DFT results

Formula & Space group & Theory & Remark & Energy relative to the composition-weighted average of GeSi7 and SnSi7 in their R3 forms [meV per atom] \\
\hline
SnGeSi14 & R3 & WC & doubtful: it includes the strain energy of another functional's geometry & 2.261 \\